First-principles data

## HCl adsorbate on a bare m-HfO2(-111) slab, coverage 0.76 per nm², reacted: split into Cl (on Hf) and H (on O), 1 Cl-H bond opened
HSE06-D3//r2SCAN+rVV10 results
remark: not checked against measurements
E_ads for reactive adsorption from the gas phase (negative if exothermic): -2.23 eV

## MoCl5 adsorbed on bare bixbyite-structured Y2O3(111), coverage 0.52 per nm², reacted: split into MoCl4 (on O and Y) and Cl (on Y), 1 Mo-Cl bond opened
HSE06-D3//r2SCAN+rVV10 results
remark: not checked against measurements; other products may be lower
E_ads for reactive adsorption from the gas phase (negative if exothermic): -4.96 eV

## iPrOH adsorbed on bare AlN(10-10), coverage 1.08 per nm², reacted: split into C3H7O (on Al) and H (on N), 1 O-H bond opened
r2SCAN+rVV10 results
remark: not checked against measurements; other products may be lower
E_ads for reactive adsorption from the gas phase (negative if exothermic): -3.32 eV

## W(CO)6 on β-Si3N4(0001) with surface coverages of 6.0 NH2/nm² and 6.0 NH/nm², coverage 0.67 per nm², reacted: WC6H2NO6 (with NH2 from the surface, on Si)
HSE06-D3//r2SCAN+rVV10 results
remark: not checked against measurements; other products may be lower
E_ads for reactive adsorption from the gas phase (negative if exothermic): -0.59 eV

## acetylacetone (enol) adsorbed on bare rutile SnO2(110), coverage 0.78 per nm², reacted: split into C5H7O2 (on Sn) and H (on O), 1 O-H bond opened
RPBE-D3//r2SCAN+rVV10 results
remark: depends on the slab's thickness; other products may be lower
E_ads for reactive adsorption from the gas phase (negative if exothermic): -2.28 eV

## SiMe3F adsorbed on bare cubic TaN(100), distorted, coverage 0.65 per nm², reacted: split into SiC3H9 (on N) and F (on Ta), 1 Si-F bond opened
vdW-DF2 results
remark: the same calculation in r2SCAN+rVV10 missed its lab check; the thin slab distorts; the surface is metastable, as it has a lower form; other products may be lower
E_ads for reactive adsorption from the gas phase (negative if exothermic): -1.21 eV

## SiH2Cl2/C54-TiSi2(001) adsorption system with a bare substrate, coverage 0.64 per nm², reacted: split into SiH2 (on Si and Ti) and 2 × Cl (on Ti), 2 Si-Cl bonds opened
optB88-vdW results
remark: not checked against measurements; the thin slab distorts; the surface is metastable, as it has a lower form; other products may be lower
E_ads for reactive adsorption from the gas phase (negative if exothermic): -3.20 eV

## 1,3-dimethylimidazol-2-ylidene adsorbed on Si(100)-(2×1), with one OH and one H on each dimer, and every OH on the same side of the row, coverage 0.85 per nm², reacted: C5H9N2 (with H from the surface, unbound)
r2SCAN+rVV10 results
remark: not checked against measurements; other products may be lower
E_ads for reactive adsorption from the gas phase (negative if exothermic): -1.25 eV